| formula | symmetry | system | functional | ionization energy [eV] |
|---|---|---|---|---|
| Cd2MgS2Te (11-20) surface | P3m1 | 6.4 Å film | DFT (PBEsol) | 5.60 |